Simulation summary

americium diiodide (P2<sub>1</sub>/c), (001) face, t<sub>film</sub> = 15.2 Å; MVS; magnetic moment: 2.3 μB/atom